DFT results

When a complex of a substitutional C atom and a H interstitial in alpha-Ge (at the measured lattice, charge 0, C3v symmetry, local vibrational mode: the 2nd highest of 4, a bend or wag of H across its bond to C, 2-fold degenerate) is calculated with r2SCAN, the fraction of the mode's kinetic energy localized on the defect's H atom is 0.93 and the fraction of the mode's kinetic energy localized on the defect's C atom is 0.07. When a complex of an In atom occupying a Ga lattice site and a F interstitial in wurtzite GaN [No. 186] (charge -1, Cs symmetry, local vibrational mode: the 2nd highest of 7 found about its light atoms, mostly of atoms other than the defect's F) is calculated with r2SCAN (remark: further local modes may be missing), the mode kinetic energy fraction on N at 2.33 Å from the defect's F is 0.57, the mode kinetic energy fraction on N at 2.32 Å from the defect's F is 0.26 and the fraction of the mode's kinetic energy localized on the defect's F atom is 0.07. When a complex of a S monovacancy and a H interstitial in 2H-MoS2 [No. 194] (2H polytype, at the measured lattice, charge -1, C3v symmetry, local vibrational mode: the highest of 2) is calculated with r2SCAN, the fraction of the mode's kinetic energy localized on the defect's H atom is 0.99 and the vibration angle of the defect's H atom with respect to the c-axis is 1 deg.